crystal  symmetry  case  functional  remark  result
Y3AlO6  Cm  -  MACE-MPA-0 (machine-learned potential)  -  volume 15 Å3/atom
Ti3C2F  No. 115  shear strain of +3.38% between the [100] and [001] directions  DFT-PBEsol  -  mean density of states in a window of roughly ±0.2 eV centred on EF 0.880 states/eV per atom; elastic strain energy 2.618 meV/atom; shear stress 2.204 GPa
TaMoSe4  P-6m2  -  PBE+D3(BJ)  -  calculated band gap 0.0 eV
ordered Sn0.5Ge0.5O  No. 107  -  r2SCAN+rVV10  -  crystallographic density Dx 6.008 g/cc; mean nearest-neighbour distance 2.096 Å; a-axis lattice constant 5.199 Å; cell length c 18.27 Å
ordered Ge0.1Si0.9  No. 82  (001) biaxial strain, ε = -2.4%  DFT-PBEsol  -  elastic strain energy 12.57 meV/atom; mean in-plane stress (negative in compression) -4.283 GPa
IrRhPt6  P-6m2  -1.2% biaxial strain in the (0001) plane  DFT-r2SCAN  -  volume 15 Å3/atom
AsVSe2Te2  No. 10  in the SbVSe2Te2 lattice  PBE+D3(BJ)  -  mean density of states in a window of roughly ±0.4 eV centred on EF 0.516 states/eV per atom; largest atomic spin magnetic moment 1.094 Bohr magnetons
fluorite-type cobalt disilicide  No. 225  uniaxial strain ∥ [111]: +3%  DFT-PBE  without LO-TO splitting  top zone-centre optical mode 327 cm^-1
SnIrO4  No. 65  (100) biaxial strain, ε = +1%  MACE-MPA-0 (machine-learned potential)  -  elastic strain energy 3.027 meV/atom; mean in-plane stress (negative in compression) 3.944 GPa
Ni5Gd  No. 191  uniaxial strain ∥ [11-20]: -3%  MACE-MPA-0 (machine-learned potential)  -  elastic strain energy 7.139 meV/atom; uniaxial stress (tension positive) -5.570 GPa
SnSSe  -  two-dimensional crystal  DFT-HSE06  -  calculated lowest direct bandgap 2.110 eV
NbSiC2  No. 156  -  PET-OMat-S (machine-learned potential)  -  second-order elastic constant C44 38.78 GPa; Poisson's ratio νH in the Hill approximation 0.320; longitudinal sound velocity vl (polycrystalline) 7.690 km/s; S-wave velocity of the polycrystalline material 3.959 km/s; θD from the mean sound velocity 569.0 K
Ba3HfF10  Pmmm  -  BLYP  doubtful: it includes the strain energy of another functional's geometry  formation energy from the elements -4.1 eV atom⁻¹
Al2Cu3Ir3  No. 166  -  DFT-PBE  -  volume 14 Å3/atom
ordered W0.5Mo0.5Te2  No. 8  under biaxial strain of +2% in the (100) plane, other dimensions fixed  rev-vdW-DF2  -  mean nearest-neighbour distance 2.754 Å; minimum first-shell distance around W 2.752 Å; maximum distance from W to its first-shell neighbors 2.758 Å
Al2GaScP4  No. 123  (001) biaxial strain, ε = +1%  MACE-MPA-0 (machine-learned potential)  -  volume 17 Å3/atom
ordered GaP0.25As0.75  No. 7  (010) biaxial strain, ε = +1%  PW91  -  elastic strain energy 2.014 meV/atom; mean in-plane stress (negative in compression) 1.424 GPa
CuAgO  No. 67  P = 5 GPa  DFT-PBEsol  without LO-TO splitting  top zone-centre optical mode 666 cm^-1
CuCo4Ta2Ti3  No. 99  in the Ti3Ta2Ru4Cu lattice  RPBE  -  net magnetic moment μ 0.5 μB per atom
BiCa6Na2SbO12  No. 148  -  DFT-PBE  -  formation energy from the elements -2.2 eV atom⁻¹
MgZnO2  Ima2  +0.75% uniaxial strain along [010]  DFT-PBEsol  -  a-axis lattice constant 6.454 Å; lattice constant b 6.474 Å; cell length c 9.099 Å; crystallographic density Dx 4.252 g/cc; mean nearest-neighbour distance 1.970 Å; minimum first-shell distance around O 1.962 Å
PtMo  No. 123  -  DFT-PBEsol  -  minimum optical phonon frequency ω_min at the Γ point (imaginary modes negative) 136.7 cm^-1
ordered Sn0.25Ge0.125Si0.625  No. 35  -  DFT-r2SCAN  -  directionally averaged hole effective mass (harmonic mean) 0.158 m_0
SrCaRu2O6  I-42m  -  DFT-PBEsol  -  mean density of states in a window of roughly ±0.2 eV centred on EF 0.605 states/eV per atom; degree of spin polarisation around EF -18.96 %; largest atomic spin magnetic moment 1.078 Bohr magnetons